First-principles data

Crystal; Symmetry; System; Functional; Nearest-neighbour Cr–Sb distance, charge state 0 [Å]; Displacement of Cr from the lattice site in charge state 0 [Å]; Nearest-neighbour Cr–Sb distance, charge state -1 [Å]; Displacement of Cr from the lattice site in charge state -1 [Å]; Nearest-neighbour Cr–Sb distance, charge state -2 [Å]; Displacement of Cr from the lattice site in charge state -2 [Å]
tetragonal ordered Ga0.5Al0.5Sb; No. 115; Cr dopant on a Ga site, atomically ordered alloy; HSE06; 2.66; 0.10; 2.68; 0.03; 2.68; 0.02